{"formula": "h-BN", "sg": "#194", "case": "defect pair of a N-on-B antisite and a substitutional O impurity at the N site, expt. lattice, q = +1, sym. Cs", "xc": "r²SCAN", "average distance between the defect N atom and 2 neighboring N atoms [Å]": 1.322, "average distance between the defect O atom and 2 neighboring B atoms [Å]": 1.383, "total spin magnetic moment [μB]": 0}